According to harmonic transition-state theory on rev-vdW-DF2, the reaction (CH3)2NNH2* → N(CH3)2* + NH2* on Rh(111) precovered with 1.9 acac per nm² (1.57 nm² cell, acac: acetylacetonate) (remark: this method missed its lab check on clean surfaces' barriers; may be too fast, as any rise to the separated fragments isn't counted) has a log10 of the forward rate coefficient in s⁻¹ at 200 °C of 9.9, a log10 of the forward rate coefficient in s⁻¹ at 300 °C of 10.8 and a log10 of the forward rate coefficient in s⁻¹ at 400 °C of 11.5.

According to harmonic transition-state theory on r2SCAN+rVV10//rev-vdW-DF2, the reaction Ir(acac)3* → Ir(CH3C(O)CC(CH3)O)(acac)2* + H* on Ir(111) predosed with 3.7 CO per nm² (1.61 nm² cell, acac: acetylacetonate) (remark: the same calculation in rev-vdW-DF2 missed its lab check on clean surfaces' barriers; may be too fast, as any rise to the separated fragments isn't counted) has a log10 of the forward rate coefficient in s⁻¹ at 200 °C of 8.4, a log10 of the forward rate coefficient in s⁻¹ at 300 °C of 9.3 and a log10 of the forward rate coefficient in s⁻¹ at 400 °C of 9.9.

At the harmonic transition-state theory on RPBE//rev-vdW-DF2 level, the reaction Al(CH3CH(CH2)CH3)(iPr-amd)* → Al(iPr-amd)* + CH3CH(CH2)CH3* on Al-terminated NiAl(100) (iPr-amd: N,N'-diisopropylacetamidinate) shows a log10 of the forward rate coefficient in s⁻¹ at 200 °C of -2.4, a log10 of the forward rate coefficient in s⁻¹ at 300 °C of 0.3, a log10 of the forward rate coefficient in s⁻¹ at 400 °C of 2.3 and a log₁₀(k_−1/s⁻¹), reverse step, per site with θ = 1 for each reacting adsorbate, T = 300 °C of -0.5.

According to harmonic transition-state theory on rev-vdW-DF2, the reaction Cu(P(CH3)3)(acac)* → Cu(CH3C(O)CHC(CH2)O)(P(CH3)3)* + H* on Al-terminated θ-CuAl2(001) precovered with 5.5 CH3 per nm² (1.83 nm² cell, acac: acetylacetonate) (remark: this method missed its lab check on clean surfaces' barriers; the surface itself rearranges; the layer rearranges into a higher form than its reference, and a lower one may exist; it may split as it lands; may be too fast, as any rise to the separated fragments isn't counted) has a log10 of the forward rate coefficient in s⁻¹ at 200 °C of -1.0, a log10 of the forward rate coefficient in s⁻¹ at 300 °C of 1.5 and a log10 of the forward rate coefficient in s⁻¹ at 400 °C of 3.3.

According to harmonic transition-state theory on RPBE//rev-vdW-DF2, CH3OH* → CH3* + OH* on Mo(110) precovered with 8.0 O atoms/nm² (supercell area of 1.12 nm²) has a log10 of the forward rate coefficient in s⁻¹ at 200 °C of 2.6, a log10 of the forward rate coefficient in s⁻¹ at 300 °C of 4.6, a log10 of the forward rate coefficient in s⁻¹ at 400 °C of 6.1 and a log₁₀(k_−1/s⁻¹), reverse step, per site with θ = 1 for each reacting adsorbate, T = 300 °C of -3.4.

At the harmonic transition-state theory on RPBE//rev-vdW-DF2 level, the cleavage of cyclo[CH(CH3)CH2CH2CH2CH2]* to cyclo[C(CH3)CH2CH2CH2CH2]* + H* on HfSi(210), Si termination, with axis lengths b < c < a (remark: the reactant is unbound in this method, so this means little) shows a log10 of the forward rate coefficient in s⁻¹ at 200 °C of -0.8, a log10 of the forward rate coefficient in s⁻¹ at 300 °C of 1.5 and a log10 of the forward rate coefficient in s⁻¹ at 400 °C of 3.0.

At the harmonic transition-state theory on r2SCAN+rVV10//rev-vdW-DF2 level, the reaction SiH3CH3* → SiH2CH3* + H* on Si-terminated IrSi(011) (axes b < a < c) precovered with 4.4 PF3 per nm² (supercell area of 1.57 nm²) (remark: the same calculation in rev-vdW-DF2 missed its lab check on clean surfaces' barriers) shows a log10 of the forward rate coefficient in s⁻¹ at 200 °C of 10.1, a log10 of the forward rate coefficient in s⁻¹ at 300 °C of 10.2, a log10 of the forward rate coefficient in s⁻¹ at 400 °C of 10.2 and a log₁₀(k_−1/s⁻¹), reverse step, per site with θ = 1 for each reacting adsorbate, T = 300 °C of 3.9.

At the harmonic transition-state theory on optB88-vdW//rev-vdW-DF2 level, the reaction Ni(CH2CHCH2)(Cp)* → Ni(cyclo[CCHCHCHCH])(CH2CHCH2)* + H* on Ni/Si-terminated NiSi(111) precovered with 1.9 (Cp) per nm² (supercell area of 1.54 nm²) (remark: the same calculation in rev-vdW-DF2 missed its lab check on clean surfaces' barriers; may be too fast, as any rise to the separated fragments isn't counted) shows a log10 of the forward rate coefficient in s⁻¹ at 200 °C of 1.3, a log10 of the forward rate coefficient in s⁻¹ at 300 °C of 3.5, a log10 of the forward rate coefficient in s⁻¹ at 400 °C of 5.0 and a base-10 logarithm of the reaction probability per incident gas molecule at 300 °C, if not blocked by the layer of 0.0.

According to harmonic transition-state theory on r2SCAN+rVV10//rev-vdW-DF2, TiF4(ads) → TiF3(ads) + F(ads) on Al-terminated Al3Ti(110), CH3-precovered at 7.1 nm⁻² (supercell area of 1.4 nm²) (remark: the same calculation in rev-vdW-DF2 missed its lab check on clean surfaces' barriers; the surface itself rearranges; the layer rearranges into a lower form than its reference; an adsorbed state may be short-lived; the layer has a lower arrangement that the search missed; counts from the reactant's rearranged layer; the top may be too high, as its layer is in a higher form than the reactant's; the search may have missed a lower arrangement of the layer; the layer is metastable; may be too fast, as any rise to the separated fragments isn't counted) has a log10 of the forward rate coefficient in s⁻¹ at 200 °C of 1.8, a log10 of the forward rate coefficient in s⁻¹ at 300 °C of 3.7 and a log10 of the forward rate coefficient in s⁻¹ at 400 °C of 5.0.

According to harmonic transition-state theory on RPBE//rev-vdW-DF2, the reaction Al(EtCp)I* → Al(EtCp)* + I* on Al-terminated Ni2Al3(10-11) has a log10 of the forward rate coefficient in s⁻¹ at 200 °C of 11.3, a log10 of the forward rate coefficient in s⁻¹ at 300 °C of 11.4, a log10 of the forward rate coefficient in s⁻¹ at 400 °C of 11.6 and a log₁₀(k_−1/s⁻¹), reverse step, per site with θ = 1 for each reacting adsorbate, T = 300 °C of 3.7.

According to harmonic transition-state theory on optB88-vdW//rev-vdW-DF2, the reaction Ru(cyclo[CH2CHCHCHCHCH])(PhEt)* → Ru(PhEt)* + cyclo[CH2CHCHCHCHCH]* on Ru(0001) (PhEt: ethylbenzene) (remark: the same calculation in rev-vdW-DF2 missed its lab check on barriers; an adsorbate's ring lies on the surface, and has nearly left its metal; only an estimate, as no saddle converged) has a log10 of the forward rate coefficient in s⁻¹ at 200 °C of 11.1, a log10 of the forward rate coefficient in s⁻¹ at 300 °C of 11.5 and a log10 of the forward rate coefficient in s⁻¹ at 400 °C of 11.9.

At the harmonic transition-state theory on rev-vdW-DF2 level, the reaction H2* → 2 H* on Si-terminated tetragonal WSi2(112) precovered with 7.2 F per nm² (supercell area of 1.24 nm²) (remark: this method missed its lab check on clean surfaces' barriers; the surface itself rearranges; may include a further rebuilding of the surface) shows a log10 of the forward rate coefficient in s⁻¹ at 200 °C of 0.0, a log10 of the forward rate coefficient in s⁻¹ at 300 °C of 1.7, a log10 of the forward rate coefficient in s⁻¹ at 400 °C of 3.0, a log₁₀(k_−1/s⁻¹), reverse step, per site with θ = 1 for each reacting adsorbate, T = 300 °C of -0.2 and a base-10 logarithm of the reaction probability per incident gas molecule at 300 °C, if not blocked by the layer of -10.1.